DFT results

## ordered Ga0.2Al0.8Sb in #160
r²SCAN+D3(BJ) results
calculated Eg (direct): 1.059 eV
observed: Ga0.2Al0.8Sb (alloy, F-43m): band gap 1.49 eV (300 K, cast ingot, p-type 8.6e17 to 2.8e18 cm-3, optical)